Relaxed structures from a DFT study of one Ar atom in amorphous Sc2O3

They can include metastable forms, forms that only their symmetry keeps from distorting, and reference structures, such as a clean host or a free molecule. Many lattices were held, and may come from another functional. Learned potentials proposed many of the starting structures, and made any amorphous part.

A cell of the film (63 O and 42 Sc atoms), relaxed in r2SCAN+rVV10:
105
Lattice="11.0257 -0.1217 -0.1892 -0.119 10.6188 0.1694 -0.1896 0.1707 10.7749" pbc="T T T"
Sc 10.119 2.713 0.021
O 9.793 8.751 0.015
O 5.414 1.641 0.088
Sc 3.41 0.806 0.375
Sc 2.727 6.468 0.529
O 7.454 6.737 0.559
O 4.638 7.214 0.634
O 4.107 4.833 0.736
O 1.507 8.089 0.828
Sc 5.687 8.878 0.825
Sc 8.967 -0.045 0.869
O 9.43 4.388 0.945
O 6.62 4.062 1.026
O 8.304 1.797 1.381
O 0.071 0.151 1.479
O 0.592 3.087 1.619
O 10.364 6.727 1.747
Sc 5.672 5.864 1.848
Sc 6.232 1.613 1.913
Sc 2.801 3.492 1.865
O 2.595 1.194 2.158
Sc 0.229 8.742 2.203
O 2.053 5.464 2.259
O 5.403 10.354 2.271
Sc 8.196 3.693 2.393
Sc 8.368 7.229 2.387
O 8.976 9.187 2.515
Sc 0.046 4.933 2.567
O 6.338 7.851 2.573
O 4.634 2.691 2.72
Sc 0.645 1.459 3
O 7.388 5.378 3.37
O 9.791 3.763 3.634
O 4.6 5.454 3.586
O 7.169 2.489 3.814
O 1.329 8.226 3.788
O 9.867 0.916 3.921
Sc 3.426 1.483 4.047
O 1.949 3.054 3.957
Sc 2.56 6.339 4.01
Sc 5.562 9.109 3.962
Sc 5.63 3.774 4.19
O 9.148 7.373 4.24
O 0.697 5.585 4.525
O 3.959 7.863 4.52
Sc 8.986 9.717 4.454
O 1.713 0.468 4.657
O 4.337 10.467 4.928
Sc 9.083 2.458 4.978
O 7.061 10.071 5.032
Sc 0.014 7.385 5.242
Sc 8.133 6.06 5.321
Sc 2.567 9.267 5.334
O 4.738 2.399 5.401
Sc 4.967 6.354 5.567
O 6.662 7.408 5.622
O 10.548 9.257 5.628
Sc 1.198 3.929 5.716
Sc 6.133 0.907 5.818
O 3.119 5.139 5.857
O 5.935 4.617 6.106
O 10.717 2.424 6.191
O 1.756 7.618 6.263
O 8.655 4.433 6.462
Sc 1.126 0.891 6.605
O 7.854 1.885 6.719
O 9.839 6.754 6.675
O 2.272 2.604 7.021
Sc 4.042 3.499 7.005
O 2.358 10.086 7.25
O 4.562 7.18 7.324
Sc 6.293 8.596 7.29
O 0.894 5.056 7.537
Sc 2.494 6.345 7.512
Sc 10.099 8.7 7.461
Sc 7.053 3.709 7.632
O 5.643 10.451 7.579
O 10.675 0.171 7.765
Sc 9.948 5.117 7.883
O 8.19 8.878 7.924
Sc 9.597 1.853 7.978
O 5.425 2.542 8.294
O 3.55 4.729 8.639
O 8.51 3.659 9.075
O 6.163 5.059 9.148
O 0.427 8.607 9.121
Sc 2.491 9.329 9.072
O -0.111 3.173 9.205
O 6.035 8.155 9.241
Sc 5.802 0.596 9.262
Sc 1.675 3.971 9.271
O 9.14 6.444 9.349
Sc 4.818 6.64 9.298
O 2.875 7.324 9.306
Sc 7.942 8.255 9.827
O 1.867 0.312 9.888
O 9.461 1.071 9.914
Sc 4.824 3.702 10.202
O 4.201 10.087 10.22
Sc -0.119 10.441 10.161
O 0.972 5.602 10.345
Sc 7.779 5.157 10.387
O 2.818 2.897 10.626
Sc -0.247 7.236 10.606
O 7.028 10.097 10.695

A cell of the film with one added Ar (1 Ar, 63 O and 42 Sc atoms), relaxed in r2SCAN+rVV10:
106
Lattice="10.5158 -0.1217 0.1076 -0.1169 10.9797 0.0817 0.1047 0.0824 10.8449" pbc="T T T"
O 5.11 7.724 0.141
Sc 0.869 6.825 0.205
O 3.896 1.413 0.481
O 3.512 9.841 0.92
O 6.115 10.553 0.857
O 7.886 8.037 1.031
Sc 10.21 1.291 1.119
Sc 6.822 3.733 1.083
O 8.16 5.335 1.245
Sc 9.867 4.166 1.314
O 2.651 6.724 1.295
O -0.003 8.363 1.387
Sc 2.635 2.81 1.517
O 8.866 10.625 1.511
O 8.48 2.6 1.789
O 1.247 0.221 1.995
Sc 4.789 0.5 2.049
O 0.136 5.868 2.059
Sc 3.968 8.305 2.065
O 0.599 2.984 2.201
Ar 5.403 5.717 2.211
Sc 7.169 9.528 2.317
O 5.862 2.565 2.421
Sc 8.865 6.846 2.454
O 3.16 4.259 2.821
Sc 10.344 9.718 2.856
O 3.401 1.65 3.109
Sc 2.013 5.867 3.074
O 5.729 8.39 3.189
O 6.474 0.068 3.444
O 3.81 10.056 3.378
Sc 7.61 1.746 3.501
O 8.686 8.697 3.567
O 3.349 7.314 3.757
Sc 4.53 3.183 3.956
O 7.473 6.299 4
Sc 2.419 0.171 4.108
O 9.362 0.828 4.103
Sc 0.093 2.673 4.136
O 0.855 9.673 4.505
O 9.245 3.994 4.598
O 0.946 6.734 4.609
Sc 5.15 6.856 4.611
O 5.238 4.88 4.825
Sc 5.24 9.972 4.894
O 6.835 2.724 5.068
O 1.299 3.915 5.171
O 1.148 1.283 5.27
Sc 8.051 7.847 5.255
Sc 2.159 8.207 5.317
Sc 7.476 4.751 5.373
Sc -0.003 5.349 5.624
O 3.885 2.714 5.767
O 6.142 8.294 5.813
O 3.375 10.2 5.889
Sc 9.997 10.691 5.941
O 8.804 6.276 6.222
O 3.785 6.9 6.286
O 6.051 0.133 6.413
Sc 2.061 2.605 6.564
O 8.833 9.015 6.704
Sc 4.488 4.493 6.753
Sc 7.018 1.934 6.874
O 6.354 5.594 6.969
O 8.665 0.683 7.126
O 1.377 8.005 7.112
O 8.192 3.532 7.54
O 0.566 10.687 7.504
Sc 4.234 0.028 7.569
O 2.633 4.339 7.626
Sc 5.453 7.374 7.619
O 0.231 5.608 7.665
Sc 2.333 6.347 7.82
Sc 7.282 9.89 7.788
O 5.557 3.144 7.861
O 0.512 2.677 8.056
Sc 9.251 7.07 8.057
O 5.218 9.263 8.224
O 3.19 1.782 8.428
O 4.398 5.948 8.572
Sc 10.076 0.779 8.703
Sc 6.776 4.531 8.679
O 7.329 7.822 8.7
Sc 1.325 9.254 8.666
Sc 9.729 4.033 8.778
O 5.824 0.597 9.129
O 8.451 5.579 9.316
O 3.051 10.155 9.253
Sc 1.965 3.389 9.397
O 8.298 10.41 9.511
Sc 4.762 2.337 9.622
O 2.35 7.187 9.619
O 10.299 7.89 9.648
O 9.314 1.966 10.211
Sc 4.928 9.693 10.218
O 0.437 10.634 10.165
O 6.719 2.802 10.275
O 0.502 4.764 10.357
Sc 7.473 0.913 10.459
O 6.023 5.234 10.528
Sc 4.038 6.075 10.519
Sc 7.2 6.842 10.55
O 3.479 4.006 10.609
O 1.494 2.071 10.827
Sc 9.427 9.282 10.837
Sc 2.383 0.198 10.861

A cell of the film with one added Ar (1 Ar, 63 O and 42 Sc atoms), relaxed in r2SCAN+rVV10:
106
Lattice="10.5158 -0.1217 0.1076 -0.1169 10.9797 0.0817 0.1047 0.0824 10.8449" pbc="T T T"
Sc 0.799 6.752 0.222
O 3.897 1.442 0.31
O 5.003 7.872 0.369
O 6.125 10.724 0.812
Sc 10.158 1.376 1
O 7.777 8.1 0.954
O 3.494 10.028 0.999
Sc 6.686 3.829 1.231
O 8.132 5.377 1.218
Sc 2.562 2.829 1.319
O 2.552 7.012 1.315
O 10.348 8.255 1.357
O 8.875 10.644 1.413
O 5.476 5.483 1.498
O 1.198 0.192 1.835
O 8.384 2.574 1.772
Sc 9.726 4.218 1.893
Sc 4.801 0.617 2.005
Sc 3.886 8.465 2.109
O 0.574 2.879 2.235
O 0.137 6.062 2.236
Sc 7.183 9.632 2.22
Sc 8.832 6.983 2.312
O 5.811 2.514 2.507
O 3.018 4.444 2.53
Sc 10.251 9.702 2.712
O 3.286 1.747 2.866
Sc 2.038 6.041 3.095
O 5.791 8.422 3.102
Sc 5.549 6.398 3.322
O 6.489 0.028 3.433
Sc 7.598 1.681 3.486
O 8.653 8.729 3.527
O 3.835 10.128 3.477
Sc 2.248 0.159 3.634
Sc 4.24 3.407 3.682
O 3.556 7.243 3.784
O 7.517 6.317 3.852
O 9.407 0.72 4.065
O 9.291 4.123 4.116
Sc 0.048 2.508 4.183
O 0.951 9.512 4.327
O 5.429 4.812 4.539
Sc 5.361 9.726 4.884
O 1.341 6.353 4.984
O 1.356 1.168 5.084
O 7.121 2.674 5.129
Sc 7.429 4.731 5.229
Sc 8.116 7.808 5.247
Ar 4.45 1.275 5.283
O 3.214 3.511 5.35
Sc 2.393 8.168 5.386
Sc 10.404 5.103 5.745
O 0.495 3.439 5.828
Sc 10.124 10.607 5.875
O 6.387 8.298 5.99
O 3.708 9.557 6.131
O 8.762 6.177 6.21
Sc 4.373 4.622 6.49
O 6.143 10.902 6.554
O 3.747 6.653 6.706
O 9.057 8.906 6.696
Sc 1.984 2.482 6.758
O 6.293 5.571 6.844
Sc 7.089 1.83 6.901
O 8.809 0.628 6.99
O 1.367 8.058 7.114
O 0.703 10.936 7.411
Sc 5.428 7.316 7.533
O 5.46 3.171 7.59
O 8.176 3.372 7.7
Sc 2.039 6.256 7.735
Sc 4.316 10.728 7.693
O 2.776 4.284 7.788
O 0.136 5.497 7.792
Sc 7.459 9.797 7.76
O 3.327 1.461 8.066
Sc 9.32 7.033 8.105
O 0.588 2.774 8.325
Sc 6.692 4.515 8.524
O 5.485 9.129 8.468
Sc 1.299 9.439 8.537
Sc 10.06 0.883 8.652
O 5.847 0.765 9.031
Sc 9.552 3.937 9.046
O 7.851 8.087 9.069
O 8.281 5.571 9.311
O 3.085 9.975 9.295
Sc 4.574 2.402 9.354
O 5.501 6.082 9.355
O 0.028 7.997 9.489
O 8.272 10.658 9.464
Sc 1.798 3.956 9.553
O 2.347 6.272 9.684
O 0.38 10.677 10.038
O 9.199 2.09 10.148
O 6.47 3.159 10.262
Sc 4.97 9.727 10.336
Sc 7.355 1.144 10.359
Sc 7.066 6.84 10.542
O 3.543 4.014 10.574
Sc 9.278 9.236 10.599
O 1.479 2.156 10.713
O 0.261 4.782 10.694
Sc 2.367 0.247 10.753
Sc 4.062 6.042 10.886

A cell of the film with one added Ar (1 Ar, 63 O and 42 Sc atoms), relaxed in r2SCAN+rVV10:
106
Lattice="10.5158 -0.1217 0.1076 -0.1169 10.9797 0.0817 0.1047 0.0824 10.8449" pbc="T T T"
Sc 0.916 6.788 0.169
O 5.062 7.825 0.317
O 3.887 1.406 0.458
O 7.797 8.07 0.927
O 6.094 10.608 0.857
Sc 10.192 1.371 1.011
O 3.474 9.875 1.007
Sc 6.784 3.772 1.228
O 8.197 5.383 1.152
O 5.614 5.454 1.302
O 2.627 6.663 1.28
Sc 9.86 4.233 1.351
O 10.328 8.287 1.366
O 8.784 10.708 1.431
Sc 2.655 2.761 1.468
O 1.138 0.264 1.829
O 8.499 2.646 1.793
Sc 4.74 0.446 2.071
O 0.657 3.022 2.108
O 0.182 5.922 2.069
Sc 4.067 8.289 2.149
Sc 8.954 6.938 2.303
Sc 7.154 9.535 2.263
O 5.88 2.376 2.398
O 3.316 4.18 2.733
Sc 10.166 9.957 2.817
Ar 1.728 8.489 2.935
O 3.32 1.543 3.127
Sc 2.161 5.756 3.188
Sc 5.593 6.138 3.247
O 5.94 8.223 3.172
Sc 7.626 1.656 3.443
O 6.517 -0.04 3.508
O 8.724 8.628 3.541
O 3.909 9.981 3.478
O 3.773 6.834 3.579
O 9.45 0.832 3.913
Sc 4.553 3.039 3.894
O 7.609 6.122 3.858
Sc 0.236 2.673 4.028
Sc 2.47 0.062 4.328
O 9.297 3.869 4.586
O 5.462 4.724 4.627
O 0.565 9.918 4.599
O 0.982 6.57 4.739
O 6.889 2.605 5.025
Sc 5.227 9.934 5.024
O 1.419 3.938 5.076
Sc 7.731 7.785 5.102
O 1.17 1.366 5.277
Sc 7.495 4.604 5.325
Sc 0.127 8.181 5.511
O 3.904 2.799 5.71
Sc 9.985 0.008 5.803
Sc 10.482 5.019 5.772
O 3.445 10.541 5.989
O 9.074 6.578 6.082
O 6.209 8.501 6.076
O 8.866 9.161 6.317
O 6.076 0.154 6.491
Sc 4.521 4.612 6.536
Sc 2.154 2.598 6.603
O 6.474 5.656 6.827
Sc 6.953 1.934 6.88
O 3.927 6.582 6.855
O 8.627 0.789 7.13
O 1.033 7.986 7.189
O 8.222 3.617 7.358
O 0.481 10.743 7.441
Sc 4.296 0.069 7.692
O 2.744 4.358 7.658
O 0.164 5.445 7.69
Sc 2.155 6.332 7.675
Sc 5.554 7.358 7.693
Sc 7.321 9.836 7.678
O 5.529 3.239 7.776
O 0.525 2.703 8.033
Sc 9.284 6.948 8.187
O 3.206 1.779 8.376
O 5.302 9.275 8.379
Sc 6.798 4.576 8.532
Sc 1.253 9.396 8.602
Sc 10.051 0.815 8.697
O 7.574 7.934 8.717
Sc 9.627 3.905 8.837
O 5.805 0.772 9.16
O 5.563 5.995 9.345
O 3.016 10.107 9.285
Sc 1.906 3.562 9.387
O 8.39 5.517 9.372
O 8.237 10.547 9.474
Sc 4.7 2.469 9.586
O 2.494 6.77 9.558
O 10.4 7.877 9.641
O 9.227 2.107 10.114
O 0.372 10.667 10.093
O 6.614 3.124 10.277
Sc 4.914 9.708 10.311
Sc 7.393 1.021 10.423
O 0.454 4.778 10.373
O 3.512 3.999 10.575
O 1.486 2.106 10.717
Sc 7.02 6.751 10.668
Sc 9.32 9.252 10.715
Sc 2.354 0.207 10.847
Sc 4.055 6.011 10.778

A cell of the film with one added Ar (1 Ar, 63 O and 42 Sc atoms), relaxed in r2SCAN+rVV10:
106
Lattice="10.5158 -0.1217 0.1076 -0.1169 10.9797 0.0817 0.1047 0.0824 10.8449" pbc="T T T"
Sc 0.884 6.757 0.182
O 5.003 7.83 0.273
O 3.851 1.394 0.45
O 6.051 10.633 0.805
O 7.763 8.095 0.868
Sc 10.157 1.361 0.99
O 3.449 9.883 0.986
O 8.201 5.38 1.124
Sc 6.758 3.798 1.24
O 10.289 8.131 1.202
Sc 9.844 4.224 1.441
O 5.593 5.491 1.385
O 2.647 6.634 1.355
O 8.768 10.724 1.426
Sc 2.629 2.746 1.51
O 1.103 0.256 1.822
O 8.482 2.655 1.829
Sc 4.714 0.44 2.051
Sc 3.976 8.303 2.081
O 0.633 2.993 2.187
O 0.166 5.907 2.181
Sc 7.139 9.551 2.18
Sc 8.91 6.967 2.254
O 5.872 2.382 2.394
O 3.306 4.195 2.759
Ar 1.558 8.497 2.784
Sc 10.121 10.099 2.994
O 3.335 1.555 3.123
O 5.825 8.302 3.052
Sc 2.136 5.741 3.189
Sc 5.583 6.251 3.307
O 6.493 -0.027 3.447
Sc 7.61 1.659 3.452
O 8.671 8.706 3.457
O 3.841 9.969 3.476
O 7.566 6.222 3.834
O 3.675 7.011 3.786
Sc 4.58 3.058 3.895
O 9.428 0.768 3.999
Sc 0.167 2.685 4.131
Sc 2.463 0.112 4.353
O 9.281 3.955 4.592
O 5.41 4.777 4.622
O 0.712 9.915 4.604
O 1.258 6.642 4.844
Sc 5.319 9.852 4.904
O 6.866 2.645 5.009
O 1.349 3.962 5.147
Sc 8.013 7.843 5.172
O 1.18 1.369 5.322
Sc 7.492 4.703 5.337
Sc 2.624 7.986 5.465
O 3.851 2.769 5.693
Sc 10.502 5.225 5.716
O 6.278 8.395 5.968
O 3.408 10.057 5.96
Sc 9.967 10.724 5.97
O 8.777 6.284 6.15
O 5.995 0.128 6.396
Sc 4.469 4.566 6.532
Sc 2.083 2.634 6.641
O 8.874 9.002 6.647
O 3.782 6.7 6.694
Sc 6.936 1.915 6.842
O 6.3 5.563 6.879
O 8.602 0.714 7.07
O 1.529 8.096 7.105
O 8.163 3.534 7.455
O 0.551 10.859 7.488
O 2.77 4.375 7.729
O 0.138 5.575 7.663
Sc 5.542 7.334 7.651
Sc 7.269 9.855 7.711
Sc 4.134 10.966 7.688
O 5.476 3.179 7.761
Sc 2.08 6.307 7.832
Sc 9.158 7.083 8.041
O 0.498 2.779 8.077
O 3.168 1.715 8.325
O 5.228 9.248 8.299
Sc 1.258 9.403 8.546
Sc 6.73 4.516 8.566
Sc 9.984 0.869 8.674
O 7.422 7.934 8.748
Sc 9.591 4.005 8.831
O 5.78 0.727 9.09
O 8.321 5.576 9.308
O 5.488 5.982 9.34
O 3.001 10.11 9.286
Sc 4.639 2.41 9.543
Sc 1.861 3.576 9.455
O 10.392 7.923 9.466
O 8.209 10.556 9.465
O 2.494 6.745 9.665
O 9.183 2.131 10.117
O 0.329 10.73 10.097
O 6.535 3.112 10.298
Sc 4.876 9.707 10.265
Sc 7.35 1.034 10.397
O 0.416 4.801 10.415
O 3.494 3.976 10.605
Sc 6.996 6.793 10.588
Sc 9.35 9.267 10.685
Sc 2.312 0.213 10.836
O 1.467 2.129 10.751
Sc 4.066 5.966 10.835

A cell of the film (63 O and 42 Sc atoms), relaxed in r2SCAN+rVV10:
105
Lattice="10.5158 -0.1217 0.1076 -0.1169 10.9797 0.0817 0.1047 0.0824 10.8449" pbc="T T T"
Sc 0.887 6.778 0.183
O 5.047 7.856 0.246
O 3.891 1.411 0.408
O 6.143 10.649 0.813
O 7.858 8.006 0.944
O 3.517 9.901 0.943
O 5.615 5.41 1.017
Sc 10.194 1.265 1.105
O 8.198 5.304 1.236
Sc 6.724 3.808 1.25
Sc 9.841 4.135 1.336
O -0.036 8.321 1.319
O 2.618 6.82 1.363
Sc 2.61 2.791 1.454
O 8.904 10.577 1.496
O 8.472 2.538 1.799
O 1.234 0.199 1.945
Sc 4.783 0.504 2.016
O 0.168 5.848 2.05
Sc 3.961 8.324 2.072
O 0.601 2.938 2.192
Sc 7.177 9.516 2.234
O 5.842 2.431 2.438
Sc 8.864 6.834 2.387
O 3.163 4.294 2.693
Sc 10.354 9.659 2.791
O 3.346 1.647 3.03
Sc 2.045 5.893 3.105
O 5.758 8.334 3.069
O 6.499 -0.022 3.433
O 3.826 10.06 3.391
Sc 7.609 1.664 3.483
O 8.688 8.674 3.51
Sc 4.488 3.197 3.822
O 3.433 7.294 3.862
O 7.466 6.305 3.958
Sc 2.406 0.175 4.063
O 9.386 0.85 4.115
Sc 0.116 2.695 4.134
Sc 5.371 6.802 4.394
O 9.279 4.052 4.53
O 0.862 9.668 4.468
O 5.294 4.844 4.626
O 0.966 6.745 4.635
Sc 5.247 9.921 4.885
O 6.89 2.699 5.033
O 1.183 1.301 5.244
O 1.299 3.942 5.225
Sc 8.089 7.868 5.243
Sc 7.491 4.711 5.317
Sc 2.165 8.257 5.307
O 3.844 2.764 5.643
Sc 10.481 5.241 5.724
O 6.129 8.221 5.756
O 3.36 10.137 5.89
Sc 9.966 10.739 5.9
O 8.787 6.3 6.235
O 6.036 0.108 6.378
Sc 2.084 2.576 6.588
Sc 4.47 4.503 6.56
O 3.833 6.631 6.605
O 8.822 9.1 6.63
Sc 6.982 1.918 6.839
O 6.315 5.569 6.838
O 8.661 0.726 7.116
O 1.406 8.035 7.101
O 8.183 3.552 7.449
O 0.556 10.774 7.464
Sc 4.123 10.959 7.632
O 2.767 4.329 7.716
O 0.174 5.549 7.684
Sc 5.52 7.322 7.674
O 5.515 3.159 7.757
Sc 2.155 6.28 7.784
Sc 7.304 9.912 7.816
O 0.507 2.716 8.045
Sc 9.172 7.021 8.134
O 5.253 9.254 8.242
O 3.187 1.705 8.32
Sc 6.745 4.535 8.56
Sc 1.279 9.354 8.584
Sc 10.052 0.819 8.697
O 7.429 7.93 8.703
Sc 9.627 3.97 8.813
O 5.863 0.703 9.064
O 5.431 5.994 9.254
O 3.035 10.099 9.252
Sc 1.88 3.491 9.408
O 8.33 5.543 9.367
Sc 4.686 2.397 9.529
O 8.282 10.524 9.532
O 2.481 6.797 9.624
O 10.396 7.876 9.598
O 0.398 10.648 10.125
O 9.258 2.092 10.153
Sc 4.936 9.728 10.242
O 6.578 3.08 10.278
Sc 7.404 1.084 10.406
O 0.454 4.756 10.366
O 3.477 3.974 10.56
Sc 6.924 6.739 10.696
Sc 2.372 0.194 10.831
O 1.463 2.071 10.772
Sc 4.058 5.974 10.811
Sc 9.372 9.243 10.755
